Simulation summary

With DFT (r2SCAN), we obtain for As2LaLi3 (P-3m1) a lowest ω_opt(Γ) (< 0 if imaginary) of 106.2 cm^-1. With DFT (r2SCAN), we obtain for AsRuSb (Pmn21) (in the NiSbAs lattice) a lowest ω_opt(Γ) (< 0 if imaginary) of 70.40 cm^-1.